ZrMnPt6 [P4/mmm] / DFT-r2SCAN / formation energy of the most stable exchange antisite pair 0.30 eV
Mo2AlGe3 [P3212], elements: metals / DFT-r2SCAN / formation energy of the most stable exchange antisite pair 0.02 eV
Mn5Ge3 [P63/mcm] / DFT-r2SCAN / formation energy of the most stable exchange antisite pair 1.94 eV
Ga2CoFe5 [Pbam] / DFT-r2SCAN / formation energy of the most stable exchange antisite pair 0.06 eV
GaNi6Si [P4/mmm] / DFT-r2SCAN / formation energy of the most stable exchange antisite pair 0.12 eV
ZnNi8 [Immm], elements: metals / r2SCAN+rVV10 / formation energy of the most stable exchange antisite pair -0.17 eV
GaMgY [P-62m] / DFT-r2SCAN / formation energy of the most stable exchange antisite pair 1.18 eV
dolomite-type barium titanium borate [R-3] / DFT-r2SCAN / formation energy of the most stable exchange antisite pair 3.47 eV
InCdAgSe3 [I-42d], elements: metals / r2SCAN+rVV10 / formation energy of the most stable exchange antisite pair 0.22 eV
In3AsSe6 [Pm], elements: metals / r2SCAN+rVV10 / formation energy of the most stable exchange antisite pair -0.50 eV
MgHgTe2 [I-42d], elements: metals / r2SCAN+rVV10 / formation energy of the most stable exchange antisite pair -0.03 eV
Al3Pa4 [P6/mmm] / DFT-r2SCAN / formation energy of the most stable exchange antisite pair 1.59 eV
NbLaN2 [Pnma] / DFT-r2SCAN / formation energy of the most stable exchange antisite pair 3.17 eV
AuLa4Te3 [Cmmm] / DFT-r2SCAN / formation energy of the most stable exchange antisite pair 0.11 eV
GaMnSi [I4/mmm] / DFT-r2SCAN / formation energy of the most stable exchange antisite pair 1.00 eV
Co6Fe [C2/m] / DFT-r2SCAN / formation energy of the most stable exchange antisite pair -0.03 eV
Ga3NiZr2 [Cm] / DFT-r2SCAN / formation energy of the most stable exchange antisite pair 0.00 eV
AlFe3Nb2 [P63/mmc] / DFT-r2SCAN / formation energy of the most stable exchange antisite pair 0.42 eV
Ga4HgSb4Te [R3m] / r2SCAN+rVV10 / formation energy of the most stable exchange antisite pair 0.11 eV
PtFe2 [I41/amd] / DFT-r2SCAN / formation energy of the most stable exchange antisite pair 0.28 eV
orthorhombic copper zinc silicon selenide / DFT-r2SCAN / formation energy of the most stable exchange antisite pair 0.18 eV
A15 Nb3Si [Pm-3n] / DFT-r2SCAN / formation energy of the most stable exchange antisite pair 0.97 eV
La3Al [Pm-3m] / DFT-r2SCAN / formation energy of the most stable exchange antisite pair 1.04 eV
BiCaLi [Pnma] / DFT-r2SCAN / formation energy of the most stable exchange antisite pair 1.13 eV